First-principles data

amorphous SiO2 with 4.1 OH per nm², band of the Si-H stretch of SiH3 bonded to O (the higher in wavenumber of 2 such; one mode per cell) at the reacting site before the step O-H* + O-SiH3* → (O)2SiH2* + H2 (earlier: SiH3(NiPr2) binds at O-H and loses NiPr2 as HNiPr2), 1.5 nm² cell; PBEsol (remark: one small patch, and a learned potential made the glass); d$_{avg}$ of the bonds involved in the stretching mode: 1.493 Å
intermediate in the aqueous cleavage of the Si-H bond of Si(GeH3)(SiH3)2-H (a cluster model of SiGe) by HF, 3 further explicit waters, etchant at 1 mol/L, associative path; at this point: adduct; ωB97M-V/SMD//B3LYP-D4; Si-H Wiberg bond order (bond to the leaving group): 0.90; charge of the central Si in Knizia's intrinsic atomic orbital scheme: 0.42 e; q$_{IAO}$(leaving H): -0.15 e; Wiberg bond index of the newly formed Si–F bond: 0.30
bare W(110), trimethylaluminium adsorbed on a full inhibitor layer of aniline (bound by aniline → C6H6N* + ½ H2; 2.0 per nm²), less one molecule per cell,, 1.48 nm² cell; transition-state theory on rev-vdW-DF2//r²SCAN+rVV10 (remark: not checked against measurements; with estimated vibrations); Arrhenius E$_{a}$ for molecular desorption at 250 °C: 1.89 eV; log10(k$_{des}$/s⁻¹) for molecular desorption at 150 °C: -3.2; log10(k$_{des}$/s⁻¹) for molecular desorption at 250 °C: 1.1; log10(k$_{des}$/s⁻¹) for molecular desorption at 350 °C: 4.0
Ru(cyclo[C(CHCH3)CHCHCHCH])(EtCp) adsorbed on Ru(0001); rev-vdW-DF2; total net Bader charge summed over the adsorbate atoms: -0.34 e; ΔΦ$_{ads}$ at an area of 1.59 nm² per adsorbate: -1.36 eV; highest adsorbate normal-mode frequency (harmonic approximation): 3144 cm⁻¹
amorphous mixed oxide of indium, gallium and zinc in the atomic proportions 5:1:3, H atom (neighbours In at 1.88 Å (which has 5 O); nearest O at 2.68 and 2.91 Å) at an O vacancy holding two H (charge 0; as two H on metals; the missing O was bonded to 3 In and 1 Zn; nearest metals In at 1.9 Å, In at 2.5 Å, In at 2.5 Å, Zn at 2.6 Å and In at 3.6 Å); LAK on r²SCAN geometries (remark: such values missed their lab check, which had only other elements; a learned potential made the glass); ²H quadrupole coupling constant C_Q: 0.035 MHz; EFG asymmetry parameter η: 0.09
Hf-doped SrTiO$_{3}$ perovskite (1 Hf replacing Ti per 4 f.u.), (111) film clamped to the lattice of SrRuO3, space group P1, pseudocubic axes a ≤ b ≤ c, single domain at 0 K and fixed strain; r²SCAN+rVV10 with PBEsol's Born charges and ε∞ (remark: this method missed its lab check; a very soft mode makes the permittivity uncertain normal to the film; functionals disagree over twofold along one direction; for one orientation of the dopants; the cell is polar, so this may be a frozen ferroelectric's response; omits the quantum motion that keeps real SrTiO3 non-polar); lowest principal static dielectric constant: 54.1; second-largest eigenvalue of the total (electronic + ionic) dielectric tensor: 351; maximum principal static relative permittivity: 770
gas-phase dissociation GeCl2(NMe3) → GeCl(NMe3) + Cl; B2GP-PLYP-D3(BJ)//ωB97X-D3(BJ) (remark: not checked against measurements); ΔE$_{diss}$(0 K): 4.15 eV
amorphous In-Ga-Zn oxide (In:Ga:Zn = 1:2:1), O atom (bonded to 2 Ga and 1 Zn; 3.12 Å from the defect) at an O vacancy (charge +2; the missing O was bonded to 3 Ga; nearest metals Ga at 2.0 Å, Ga at 2.1 Å, Ga at 2.2 Å, Zn at 2.7 Å and Zn at 3.1 Å); HSE06 on r²SCAN geometries (remark: such values missed their lab check; a learned potential made the glass); nuclear quadrupole coupling constant C_Q of ¹⁷O: 5.55 MHz
hydroxylated monoclinic ZrO2(-111), with 4.5 bridging OH per nm², reaction O-H* + MoCl5 → O-MoCl4* + HCl at a full inhibitor layer of acetylacetone (enol) (bound by Hacac + OH* → C5H7O2* + H2O; 3.0 per nm²), 1.33 nm² cell, gas at 10 Pa; transition-state theory on rev-vdW-DF2//r²SCAN+rVV10 (remark: not checked against measurements; an unconfirmed saddle; with estimated vibrations); log10 of the reactive uptake coefficient at 400 °C: -16.4
H-covered GaN(0001), with one Si atom in the nearest like top site that isn't bonded to the site, reaction H* + H* → H2(g) (recombinative desorption) at two neighbouring top atoms (Ga-H and Ga-H), H on three top atoms in four, 1.05 nm² cell; r²SCAN+rVV10 (remark: its electronic state is in doubt); ZPE contribution to the reaction energy, taken to the separated products: -0.13 eV
P21/c HfO$_{2}$ with 3.12% of the cations replaced by Ba, charge-balanced by O vacancies at 1.56% site concentration, clamped to the polar phase's (001) plane at 0% biaxial strain, in its own lowest orientation, one quasi-random Hf31BaO63 cell; LDA (remark: not checked against measurements); smallest pseudocubic lattice constant: 4.979 Å; b$_{pc}$ (a$_{pc}$ ≤ b$_{pc}$ ≤ c$_{pc}$): 5.202 Å; max(a$_{pc}$, b$_{pc}$, c$_{pc}$): 5.215 Å
shorted FeCAP made of (001)-oriented Pca21 Hf$_{0.5}$Zr$_{0.5}$O$_{2}$ and W(110) electrodes, 8 cation planes thick, ordered alloy, bcc W strained to fit the film, abrupt single-domain model, polarization counted from cubic fluorite, with 1 O removed for each outermost cation at its top interface, polarized toward the top interface, planes counted from the interface that the polarization points away from; r²SCAN+rVV10 (remark: not checked against measurements); LDOS at E$_{F}$ (cation plane 7): 0.058 per eV per cation; LDOS at E$_{F}$ (cation plane 8): 0.43 per eV per cation
clean (111) facet of Cu, reaction Hf(OtBu)4 → C16H35HfO4* + H* (by C-H scission; Hf(OtBu)4 = tetrakis(tert-butoxo)hafnium) at a full inhibitor layer of acetic acid (bound by AcOH → C2H3O2* + ½ H2; 6.7 per nm²), less one molecule per cell,, 1.48 nm² cell, gas at 10 Pa; transition-state theory on r²SCAN+rVV10 (remark: not checked against measurements; the inhibitors move aside, over an unknown barrier; with estimated vibrations); Arrhenius activation energy of the surface reaction starting from the adsorbed state at 250 °C: 1.72 eV; log10 A (s⁻¹), reaction from the adsorbed state, 250 °C: 11.6; lg(k/s⁻¹) for the reaction starting from the adsorbed state, 250 °C: -5.0; decadic logarithm of the reverse reaction rate constant, k in s⁻¹, at 250 °C: 7.6; log10 of the reactive uptake coefficient at 250 °C: -18.9
2H-MoSe$_{2}$, Al incorporated on the Mo sublattice; DD-RSH-CAM (remark: this method missed its lab check on levels); zero-phonon line (ZPL) for electron capture at q = 0: 0.87 eV; relaxation energy E$_{rel}$ (electron capture, initial charge 0): 0.03 eV; emission peak energy for radiative electron capture in charge state 0: 0.84 eV; photoluminescence linewidth at room temperature for recombination of a conduction-band electron with the defect in charge state 0: 0.09 eV
(benzene)(1,3-cyclohexadiene)ruthenium adsorbed on bare α-MoO3(010), coverage 0.77 per nm², intact; r²SCAN+rVV10 (remark: the program warned about an electronic state; the gap nearly closes, so it's sensitive to the cell and method); shortest nonbonded H···Mo distance between adsorbate H and surface Mo: 3.25 Å; largest Δr(Ru–C) upon adsorption: 0.058 Å; largest change in carbon-carbon bond length on adsorption: -0.025 Å
near-interfacial V_O in an amorphous Al$_{2}$O$_{3}$/SiO$_{2}$ bilayer, both layers amorphous, 2.1 Å into the amorphous Al2O3 from interface 2, at a site bonded to 3 Al, Fermi level at the VBM of amorphous Al2O3, against O2 molecules; HSE06 (remark: one site in one model; includes a wider rearrangement of the stack; not converged with the cell's size; a lower structure may be missing; not checked against measurements); formation energy, charge state +2: -0.68 eV
gaseous W(CO)4(CNMe), name: tetracarbonyl(methyl isocyanide)tungsten; ωB97M-V without VV10//ωB97X-D3(BJ) (remark: not checked against measurements); isotropic static electronic polarizability: 23.5 Å³
wurtzite AlN (space group P63mc), interstitial Si, charge +4, no free-carrier scattering, 1e20 defects/cm³, averaged over directions; r²SCAN + T-matrix and Boltzmann transport (remark: this method missed its lab check on dopants that give free carriers; the defect's scattering is probably a little low; rough, as an atom is too loosely held to be harmonic); LTC at room temperature with the defect modelled as massless and altering only the interatomic force constants: 108 W/mK
InGaZnO4 (space group P2/m), vacancy of In, with its cations ordered, on the In site with 6 O neighbours at a mean 2.19 Å, net spin 2 μB at charge -1 and 1 μB at charge -2; DD-r²SCAN (remark: one charge is never the lowest (negative U); such values missed their lab check); Franck–Condon relaxation energy in charge state -1 after a vertical transition from charge state -2: 1.18 eV; Huang–Rhys S of the final charge state -1 after a vertical transition at the geometry of charge state -2: 37; effective phonon energy at charge -1, -1/-2 configuration coordinate: 28 meV; Franck–Condon relaxation energy in charge state -2 after a vertical transition from charge state -1: 1.30 eV; Huang–Rhys S of the final charge state -2 after a vertical transition at the geometry of charge state -1: 35; effective phonon energy at charge -2, -1/-2 configuration coordinate: 33 meV
near-interface Ge dangling bond with two Si and one Ge back-bonds at SiO$_{2}$ on strain-relaxed Si$_{0.25}$Ge$_{0.75}$(001), 1.4 Å into the Si0.25Ge0.75 from interface 1; TASK (remark: one site in one model; one charge is only metastable; the same calculation in HSE06 failed its lab check on Si and SiC); (+1/0) charge transition level above the VBM of Si$_{0.25}$Ge$_{0.75}$: -0.32 eV
gas-phase dissociation SbPhCl2 → SbCl2 + Ph; B2GP-PLYP-D3(BJ)//ωB97X-D3(BJ) (remark: not checked against measurements); ΔE$_{diss}$(0 K): 3.01 eV
Ti(C$_{5}$H$_{5}$)Cl$_{3}$(s), molecular crystal, space group P21/m, 2 formula units per primitive cell; rev-vdW-DF2; ρ: 1.828 g/cm³; unit-cell length along the unique axis: 10.403 Å; lowest non-acoustic phonon frequency at the Gamma point: 19 cm⁻¹
surface step NH$_{3}$* + F* → NH$_{2}$* + HF* on the (111) face of iridium; rev-vdW-DF2; r(N···H) of the scissile bond in the transition structure: 1.88 Å; H-F separation at the saddle point for the nascent bond: 0.96 Å; ν$_{imag}$ of the transition state (magnitude, slab frozen): 242 cm⁻¹; net Bader charge of the adsorbate at the transition state: -0.30 e; change in forward activation energy on including zero-point energy: -0.11 eV
GaN(0001), with OH on three in four of the top Ga atoms and H2O on the rest, after adsorbing 5.7 HCl per nm², 1.05 nm² cell; HSE06//r²SCAN+rVV10 (remark: a rebuilt layer, which a real surface needn't reach; the polar slab has an unscreened field; the starting surface has a lower form); E$_{v}$ of the slab's upper half relative to E$_{vac}$: -7.92 eV; conduction band minimum of the slab's upper half relative to vacuum: -3.56 eV
a-Al$_{2}$O$_{3}$ with an OH site density of 7.2 sites/nm², reaction O-H* + GaMe3 → O-GaMe2* + CH4 (GaMe3 = trimethylgallium) at a full inhibitor layer of aniline (bound by aniline + OH* → C6H6N* + H2O; 4.5 per nm²), 1.11 nm² cell, gas at 10 Pa; transition-state theory on r²SCAN+rVV10 (remark: not checked against measurements; one patch of a glass that a learned potential made; the slab has a lower form; with estimated vibrations); log10(r$_{net}$ / s⁻¹) per site at 150 °C, competing reactions neglected: -15.1; log10(r$_{net}$ / s⁻¹) per site at 250 °C, competing reactions neglected: -12.9; log10(r$_{net}$ / s⁻¹) per site at 350 °C, competing reactions neglected: -11.4
the gas-phase dissociative ionization e⁻ + PH2Cl → PHCl + H⁺ + 2 e⁻; PBE0-D3(BJ)//ωB97X-D3(BJ) (remark: not checked against measurements); thermodynamic threshold energy at 0 K: 16.76 eV
amorphous In-Ga-Zn oxide (In:Ga:Zn = 1:1:4), O atom (bonded to 1 In, 1 Ga and 1 Zn; 3.55 Å from the defect) at an O vacancy holding one H (charge +1; as H on metal; the missing O was bonded to 1 Ga and 2 Zn; nearest metals Zn at 1.9 Å, Ga at 1.9 Å, Zn at 2.3 Å, Zn at 3.5 Å and In at 3.6 Å); HSE06 on r²SCAN geometries (remark: such values missed their lab check; a learned potential made the glass); nuclear quadrupole coupling constant C_Q of ¹⁷O: 5.25 MHz
3-monolayer-thick WSe$_{2}$ film stacked AbA/BcB/CbC from bottom to top, sites lettered from the bottom, anions in capitals; r²SCAN+rVV10 (remark: not checked against measurements); CBM weight on layer 2 from the bottom: 46 %; CBM weight on layer 3 from the bottom: 26 %
gas-phase reaction GaMe3(NMe3) → GaMe3 + NMe3; a collision-limit estimate on ωB97M(2)//PBE0-D3(BJ) (remark: not checked against measurements); log10 of an upper bound on the high-pressure rate constant in s⁻¹ at 200 °C: 8.9; log10 of an upper bound on the high-pressure rate constant in s⁻¹ at 300 °C: 10.5; log10 of an upper bound on the high-pressure rate constant in s⁻¹ at 400 °C: 11.6
Os$_{2}$LaSi$_{2}$ (space group I4/mmm, no. 139); r²SCAN (remark: not checked against measurements); closed hole pockets, proportion of FS area: 91 %; closed electron pockets, proportion of FS area: 9 %
Mo (space group Im-3m), Zn on Mo's site at the 1/2⟨111⟩ edge dislocation, Burgers vector 1/2⟨111⟩, line along ⟨112⟩, glide plane (110), one defect per 7.7 Å of line; PBEsol; Zn nearest-neighbour distance at the dislocation core: 2.48 Å; Löwdin atomic charge of Zn at the dislocation core: 1.06 e; core-centre distance of the minimum-energy site: 0.7 Å; ΔV/V (Voronoi) of its most favorable site in the clean core: -3.3 %
Ca-doped antipolar orthorhombic Pbca Hf$_{0.5}$Zr$_{0.5}$O$_{2}$ with 3.12% Ca on the cation sites and 1.56% charge-compensating O vacancies on the O sites, clamped to the polar phase's (111) plane at +2% biaxial strain, in its own lowest orientation, one quasi-random Zr16Hf15CaO63 cell; r²SCAN+rVV10; crystal volume per cation-sublattice site: 34.39 Å³; mean in-plane stress (tensile positive): 7.8 GPa